First-principles data

We ran HSE06 on a N-vacancy complex in Ge (at the measured lattice, charge 0, spin 1/2, about Cs symmetry, nucleus: Ge with 3 Ge at 2.47 to 2.55 Å, 3.53 Å from the atom with the most spin, mean of 2 alike) (remark: probably depends on the cell's size; sensitive to the k-mesh; the isotropic part lacks core polarization) and found that its isotropic component of the germanium-73 hyperfine tensor is -33.7 MHz and its uniaxial part (A∥ − A_iso)/2 of the Ge-73 hyperfine tensor is -1.76 MHz.